Simulation summary

According to GGA-PBEsol, Li2InGaSe2Te2 [C2] has a mean distance from the Li site to its 4 nearest neighbours of 2.647 Å.